Simulation summary

Q: What does r2SCAN+rVV10 give for Nb3Ru5Ti2 (P4/mmm, no. 123)?
A: The near-Fermi-level density of states (DOS, window half-width ≈ 0.2 eV) is 0.867 states/eV per atom.

Q: What does DFT-PBEsol give for Hf5NiPtTi (Pmm2, no. 25)?
A: The near-Fermi-level density of states (DOS, window half-width ≈ 0.2 eV) is 1.163 states/eV per atom.

Q: What does DFT-r2SCAN give for FeS5Ta2Te (Cm, no. 8)?
A: The near-Fermi-level density of states (DOS, window half-width ≈ 0.2 eV) is 0.158 states/eV per atom, the spin polarization near EF is -30.50 % and the maximum site-projected spin moment is 2.475 μ_B.

Q: What does DFT-r2SCAN give for Ag2CuIn2 (I4mm, no. 107)?
A: The near-Fermi-level density of states (DOS, window half-width ≈ 0.2 eV) is 0.270 states/eV per atom.

Q: What does DFT-PBEsol give for Co7Ir2Ni (P3m1, no. 156) (under 5 GPa)?
A: The near-Fermi-level density of states (DOS, window half-width ≈ 0.2 eV) is 1.093 states/eV per atom, the spin polarization near EF is -16.61 % and the maximum site-projected spin moment is 1.669 μ_B.

Task: estimate the DFT-r2SCAN result for OsPt3Si4Y2 (P-4m2, no. 115) (under biaxial strain of +2.4% in the (001) plane).
Answer: near-Fermi-level density of states (DOS, window half-width ≈ 0.2 eV) 0.282 states/eV per atom, strain energy 16.11 meV per atom and mean in-plane stress (negative in compression) 6.232 GPa

Task: estimate the DFT-r2SCAN result for Ag3Cu5 (Cm, no. 8) (in the Ag3Al5 lattice).
Answer: near-Fermi-level density of states (DOS, window half-width ≈ 0.2 eV) 0.290 states/eV per atom

Task: estimate the DFT-PBEsol result for Al2Fe7 (P-3m1, no. 164).
Answer: near-Fermi-level density of states (DOS, window half-width ≈ 0.2 eV) 0.864 states/eV per atom, spin polarization near EF -19.90 %, maximum site-projected spin moment 2.267 μ_B, MAE (positive for easy axis) 0.012 meV per atom, volumetric magnetocrystalline anisotropy Kmc (positive for easy axis, negative for easy plane) 0.163 MJ/m³ and orbital magnetic moment μL of the most magnetic species 0.050 μ_B

Q: What does DFT-r2SCAN give for Ga2In (I4/mmm, no. 139) (remark: doubtful: the k-mesh, or the interpolation on it, may be too coarse)?
A: The near-Fermi-level density of states (DOS, window half-width ≈ 0.2 eV) is 0.353 states/eV per atom and the average vF is 12.29 10⁵ m/s.

Q: What does DFT-PBEsol give for Mn2PdTi3 (P4/mmm, no. 123) (remark: doubtful: the average over energy may be far from the value at the Fermi level itself, and can even change the other way)?
A: The near-Fermi-level density of states (DOS, window half-width ≈ 0.2 eV) is 0.465 states/eV per atom.

Q: What does DFT-PBEsol give for Co4Ir3 (R3m, no. 160) (uniaxially strained by +1% along [1-100])?
A: The near-Fermi-level density of states (DOS, window half-width ≈ 0.2 eV) is 1.188 states/eV per atom, the spin polarization near EF is -28.03 %, the maximum site-projected spin moment is 1.780 μ_B, the strain energy is 1.784 meV per atom and the uniaxial stress σ (positive in tension) is 4.653 GPa.

Q: What does DFT-HSE06 give for TiGaBr6 (R-3)?
A: The near-Fermi-level density of states (DOS, window half-width ≈ 0.2 eV) is 0.221 states/eV per atom.

Task: estimate the DFT-PBEsol result for Fe3Ni5 (R-3m, no. 166).
Answer: near-Fermi-level density of states (DOS, window half-width ≈ 0.2 eV) 0.887 states/eV per atom, spin polarization near EF -48.21 %, G_VRH 97.54 GPa, Young's modulus (Voigt–Reuss–Hill average) 253.6 GPa, elastic modulus C11 363.6 GPa and elastic modulus C12 148.3 GPa

Q: What does DFT (LDA) give for CMoSiTi (R3m, no. 160)?
A: The near-Fermi-level density of states (DOS, window half-width ≈ 0.2 eV) is 0.774 states/eV per atom and the average vF is 3.371 10⁵ m/s.

Task: estimate the DFT-PBEsol result for N2PbTi4Zn (P-6m2, no. 187) (+1.6% biaxial strain parallel to (0001), zero out-of-plane strain).
Answer: near-Fermi-level density of states (DOS, window half-width ≈ 0.2 eV) 0.594 states/eV per atom, strain energy 6.937 meV per atom and mean in-plane stress (negative in compression) 5.001 GPa

Task: estimate the DFT-r2SCAN result for CaNi3Si2 (P6/mmm, no. 191) (+2% biaxial strain parallel to (10-10), zero out-of-plane strain).
Answer: near-Fermi-level density of states (DOS, window half-width ≈ 0.2 eV) 0.616 states/eV per atom, strain energy 11.44 meV per atom and mean in-plane stress (negative in compression) 6.533 GPa

Q: What does DFT-r2SCAN give for FeCo4AgGa2 (P4/mmm)?
A: The near-Fermi-level density of states (DOS, window half-width ≈ 0.2 eV) is 0.552 states/eV per atom, the spin polarization near EF is -39.76 % and the maximum site-projected spin moment is 2.893 μ_B.

Task: estimate the DFT-PBEsol result for C2Cr2N3Ti3 (I4mm, no. 107).
Answer: near-Fermi-level density of states (DOS, window half-width ≈ 0.2 eV) 0.512 states/eV per atom, spin polarization near EF 16.19 % and maximum site-projected spin moment 2.302 μ_B

Q: What does optB88-vdW give for Hf6Bi2As (P-62m)?
A: The near-Fermi-level density of states (DOS, window half-width ≈ 0.2 eV) is 0.745 states/eV per atom.

Task: estimate the DFT-PBEsol result for MoRh (P4/mmm, no. 123) (under biaxial strain of -1.6% in the (001) plane).
Answer: near-Fermi-level density of states (DOS, window half-width ≈ 0.2 eV) 0.536 states/eV per atom, average vF 7.273 10⁵ m/s, strain energy 11.71 meV per atom and mean in-plane stress (negative in compression) -8.488 GPa

Task: estimate the r2SCAN+rVV10 result for MnTe4Ti (P-3m1, no. 164) (under biaxial strain of -1.5% in the (0001) plane).
Answer: near-Fermi-level density of states (DOS, window half-width ≈ 0.2 eV) 0.477 states/eV per atom, spin polarization near EF 53.52 % and maximum site-projected spin moment 3.532 μ_B

Task: estimate the r2SCAN+D3(BJ) result for Li2IrBr2Cl4 (P-1) (+1% biaxial strain in the (001) plane).
Answer: near-Fermi-level density of states (DOS, window half-width ≈ 0.2 eV) 0.765 states/eV per atom, strain energy 0.685 meV per atom and mean in-plane stress (negative in compression) 0.622 GPa

Task: estimate the DFT-r2SCAN result for InP2Zn2 (I4/mmm, no. 139).
Answer: near-Fermi-level density of states (DOS, window half-width ≈ 0.2 eV) 0.366 states/eV per atom

Q: What does DFT-HSE06 give for CdRhSi2 (P4/nmm)?
A: The near-Fermi-level density of states (DOS, window half-width ≈ 0.2 eV) is 0.265 states/eV per atom.